DFT results

AMSET in r2SCAN with spin-orbit coupling run on beta-GaSe, temperature: 300, carriers: holes, doping: 19 finished: mobility of holes at 300 K by AMSET = 134 cm²/(V s), Seebeck coefficient with 10¹⁹ holes per cm³ at 300 K by AMSET = 221 μV/K; vs measured: hole mobility 60 cm²/(V s) (hexagonal, in the basal plane)